With transition-state theory on r²SCAN+rVV10 (no better than guessing on published processes), we obtain for the initial uptake of SiH3Cl with no inhibitor on bare Si(100), with buckled dimers (p(2×2)) versus amorphous Si3N4 with 4.3 NH2 and 4.3 NH per nm² (precursor partial pressure 10 Pa) (remark: this method missed its lab check on sticking probabilities; first steps on ideal surfaces, not a film's selectivity; one patch of a glass that a learned potential made; the slab has a lower form; this approach missed its lab check on selectivity) a log10 of the uptake rate on bare Si over that on Si3N4 (400 °C) of 1.8, a log10 of the uptake rate on bare Si over that on Si3N4 (500 °C) of 1.6 and a log10 of the uptake rate on bare Si over that on Si3N4 (600 °C) of 1.1.